| Formula | Space group | System | Method | Remark | Result |
|---|---|---|---|---|---|
| Rh(111) with 4.0 F per nm² on its terrace | - | etch step *RhF3 + *F → RhF4(g) (the Rh is an adatom, and takes F from the terrace), 0.99 nm² cell | rev-vdW-DF2//r2SCAN+rVV10 | not checked against measurements; its electronic state is in doubt; r2SCAN+rVV10's magnetism here may be an artefact; the open-shell product is less sure | reaction energy including product desorption 3.51 eV; desorption energy (E_des) of the gas-phase product 3.66 eV; negative of the adsorption energy of the gaseous product in its most stable adsorbed form found 3.80 eV |
| elementary step CH3CH2CH2CH3* + * → CH3CH2CH2CH2* + H* on θ-CuAl2(001) with Al termination | - | - | harmonic transition-state theory on r2SCAN+rVV10//rev-vdW-DF2 | the same calculation in rev-vdW-DF2 missed its lab check on barriers | log10 of the rate constant of the forward reaction in s⁻¹ at 200 °C -1.4; log10 of the rate constant of the forward reaction in s⁻¹ at 300 °C 0.9; log10 of the rate constant of the forward reaction in s⁻¹ at 400 °C 2.6; log10 of the reverse rate constant in s⁻¹ at 300 °C, per site at unit coverages 4.1; log10 of the reaction probability per incident gas molecule at 300 °C -11.7 |
| InGaZnO4 (amorphous, low density, 4.75 g/cm³) | - | O atom (of a hydroxyl; neighbours Ga at 1.89 Å (which has 4 O), Zn at 2.02 Å (4 O); H at 0.966 Å; 0.97 Å from the defect) at an O vacancy holding two H (charge +2; as one H on metal and a hydroxyl; the missing O was bonded to 2 In and 1 Zn; nearest metals In at 2.0 Å, Zn at 2.5 Å, Zn at 2.8 Å, Zn at 3.7 Å and Ga at 4.0 Å) | HSE06 on r2SCAN geometries | such values missed their lab check; a learned potential made the glass; includes a lasting rearrangement of the glass | ¹⁷O QCC (C_Q) -7.13 MHz; electric-field-gradient (EFG) asymmetry η 0.68 |
| initially bare TiN(100), after adsorbing 22.4 F per nm² | - | 0.71 nm² cell | r2SCAN+rVV10 | a rebuilt layer, which a real surface needn't reach; from a provisional projection; the slab may be too thin | ICOHP_avg(F–Ti) for introduced F bound to 2 Ti (the highest of them more than 0.6 Å above that F) -3.44 eV; F–Ti bond order ⟨ICOBI⟩ for added F with 2-fold Ti coordination and at least one bonded Ti more than 0.6 Å above it 0.38 |
| hydroxylated (-111) surface of monoclinic HfO2, with 2.3 terminal OH, 2.3 bridging OH and 2.3 H2O per nm² | - | etch step *Hf + *OH + HF(g) → *Hf-F + H2O(g) (HF turning OH into H2O), 1.31 nm² supercell | HSE06-D3(BJ)//r2SCAN+rVV10 | not checked against measurements | adsorption energy of the unreacted molecule (negative = exothermic) -0.78 eV; ΔE_r from isolated reactants to desorbed products -0.30 eV; ΔE (separated reactants → separated products, best site) -0.45 eV; reaction energy from the separated reactants to the adsorbed products, before desorption -1.37 eV |
| gas-phase reaction MoOF4 + H2 → Mo(O)HF3 + HF | - | - | ωB97M-V//PBE0-D3(BJ) | not checked against measurements | ΔrH(298 K) 100.7 kJ/mol; Δ_rG (298 K, 1 bar) 89 kJ/mol; Δ_rG (500 K, 1 bar) 82 kJ/mol; Δ_rG (700 K, 1 bar) 75 kJ/mol |
| gas-phase ion-pair formation e⁻ + InMe(OMe)2 → InMe(OMe)⁺ + OCH3⁻ + e⁻ | - | - | B2GP-PLYP-D3(BJ)//ωB97X-D3(BJ) | not checked against measurements | thermochemical threshold at 0 K 8.12 eV |
| lanthanum- and yttrium-doped Pca2_1 ZrO2 with the two dopants on 6.25% and 6.25% of the cation sites respectively and 3.12% of the O sites vacant for charge compensation | - | 0 GPa, Zr28La2Y2O62 quasirandom supercell, single configuration | DFT-PBEsol | not checked against measurements; the polar phase is strongly distorted | cell length a 5.248 angstrom; b 5.117 angstrom; c-axis lattice parameter 5.150 angstrom |
| layered hexagonal AlN co-doped with 25 cat% Mg and 12.5 cat% Ta, held flat | - | in-plane cell vectors of the wurtzite phase's (0001) plane scaled by -1% biaxial strain, one special quasi-random Al30Mg12Ta6N48 cell | DFT-r2SCAN | not checked against measurements | cell length a 3.189 angstrom; c-axis lattice parameter 4.538 angstrom |
| diamond-cubic Ge | Fd-3m | Se on Ge's site, neutral | PBEsol (partly with r2SCAN force constants) + T-matrix and Boltzmann transport | the same calculation in r2SCAN missed its lab check; rough, as its electronic state depends on the k-points; the host's gap nearly or wholly closes in this functional; the force constants are rough | lattice thermal conductivity at 300 K for a defect concentration of 1 × 10¹⁷ cm⁻³ 49.9 W/m·K; lattice component of the thermal conductivity at 300 K with 1 × 10¹⁸ defects per cm³ 49.5 W/m·K; lattice thermal conductivity κ_l (300 K, 1e19 defects/cm³) 46.3 W/m·K; 300 K lattice thermal conductivity at a defect density of 1E20 cm-3 32.4 W/m·K; lattice thermal conductivity at 300 K for a defect concentration of 1 × 10²¹ cm⁻³ 13.7 W/m·K |
| bond-breaking step that turns adsorbed CH3CH(CH2)CH3 into adsorbed CH3C(CH2)CH3 plus hydrogen adatom on Al/Ir-terminated IrAl(110) | - | - | optB88-vdW//rev-vdW-DF2 | not checked against measurements | reaction energy with each species adsorbed separately -0.48 eV |
| model native oxide of Cu: Cu2O(100), bridging OH coverage 5.6 per nm² | - | tetraisopropoxohafnium adsorbed, surface cell area 1.43 nm² | r2SCAN+rVV10 | crowded by its periodic images; includes a rearrangement of the surface | shortest adsorbate–surface Hf–O distance (Hf of the adsorbate, O of the surface) 2.13 angstrom; shortest adsorbate–surface O–Cu distance (O of the adsorbate, Cu of the surface) 1.88 angstrom; shortest adsorbate–surface O–H distance (O of the adsorbate, H of the surface) 1.84 angstrom; maximum Hf-O bond strain in the molecule on adsorption 13 %; q_Bader of the adsorbed molecule 0.03 e |